DFT results

formula & space group & system & functional & maximum change in position of a host atom [angstrom] \\
\hline
NaSrVF$_{6}$ & P312 & neutral F self-interstitial (F$_\text{i}$), 27-atom simulation cell & r2SCAN meta-GGA & 0.771 \\
ordered In$_{0.5}$Ga$_{0.5}$S$_{0.25}$Se$_{0.75}$ & P3m1 & neutral S self-interstitial (S$_\text{i}$), 48-atom simulation cell & r2SCAN+D3(BJ) & 1.156 \\
Zr$_{3}$AlC & Cmcm & neutral Al-on-Zr antisite defect (Al$_\text{Zr}$) (14-fold site), 30-atom simulation cell & r2SCAN meta-GGA & 0.168 \\
Sr$_{2}$Cu$_{3}$Se$_{2}$O$_{2}$ & I4/mmm & neutral Se self-interstitial (Se$_\text{i}$), 36-atom simulation cell & r2SCAN meta-GGA & 0.998 \\